First-principles data

## short-circuited Rh(111)/Hf<sub>0.5</sub>Zr<sub>0.5</sub>O<sub>2</sub>(111)/Rh(111) capacitor with the film in the ferroelectric Pca2_1 phase, 6 cation planes thick, ordered alloy, fcc Rh strained to fit the film, abrupt single-domain model, polarization counted from cubic fluorite, polarized from bottom to top, with one O vacancy just under cation plane 6 from the bottom (by its place in the cubic fluorite), on a site that is fourfold in the bulk, one per 45 Å², neutral cell
PBEsol with a finer k-mesh on r2SCAN+rVV10 geometries results
remark: not checked against measurements; includes a slide or shear of the stack
uncorrected vacancy formation energy referenced to O<sub>2</sub> at 0 K: 5.10 eV

## wurtzite AlN(0001) thin-film capacitor with its top and bottom W(110) electrodes shorted together, 8 cation planes thick, bcc W strained to fit the film, abrupt single-domain model, polarized from bottom to top, with one N vacancy in the layer of cation plane 6 from the bottom, one per 42 Å², neutral cell
PBEsol with a finer k-mesh on r2SCAN+rVV10 geometries results
remark: not checked against measurements
uncorrected vacancy formation energy referenced to N<sub>2</sub> at 0 K: 5.09 eV

## wurtzite-phase AlN(0001) film with top and bottom RuAl(110) electrodes shorted together, 8 cation planes thick, CsCl-type RuAl strained to fit the film, abrupt single-domain model, polarized from bottom to top, with one N vacancy in the outermost layer at the bottom interface, one per 83 Å², neutral cell
RPBE on r2SCAN+rVV10 geometries results
remark: not checked against measurements; the electrode is strained by up to 6.2%; an electrode reconstructed
uncorrected vacancy formation energy referenced to N<sub>2</sub> at 0 K: 1.64 eV